First-principles data

Compound, Symmetry, System, Theory, Remark, Mean electron effective mass [m_e], lab value
anatase TiO₂, -, +2.25% shear strain between [001] and [110], DFT-r2SCAN, -, 0.63, "unstrained TiO2 (anatase, I41/amd): electron mass 1 m_e (smallest effective mass, slightly oxygen-deficient)"
cubic Ag₂ReCl₆, "Fm3̄m, cubic", -, DFT-r2SCAN, -, 0.39, -
tetragonal Na₂AgAsS₄, "I4̄, tetragonal", -, DFT (LDA), -, 4.31, -
trigonal CaSnCl₆, "P312, trigonal", -, DFT-PBEsol, doubtful, 0.58, -
chalcopyrite CuAlS2, I-42d, +0.5% biaxial strain in the (001) plane, DFT-PBEsol, -, 0.20, "unstrained CuAlS2 (I-42d): electron mass 0.12 m_e (single crystal, exciton reflectivity analysis)"
orthorhombic Al₃N₂As, "Cmc2₁, orthorhombic", +0.75% biaxial strain in the (001) plane, GLLB-SC, -, 0.38, -
orthorhombic MgPb₂SeTe₂, "Immm, orthorhombic", -, DFT-PBEsol, -, 0.24, -
2H-ScCuO₂, -, -0.75% uniaxial strain along [0001], GLLB-SC, -, 0.76, -
InSeI, P3m1, on the lattice of InSeBr, DFT (LDA), -, 0.33, -
CdIn2S4, R-3m, on the lattice of CdBi2S4, HSE06+D3, -, 0.38, unstrained CdIn2S4 (Fd-3m): electron mass 0.18 m_e
hexagonal RbSrSb, "P6₃/mmc, hexagonal", -, DFT-r2SCAN, -, 0.40, -
tetragonal Cd₂GeTe₄, "I4̄2m, tetragonal", -, GLLB-SC, doubtful, 0.19, -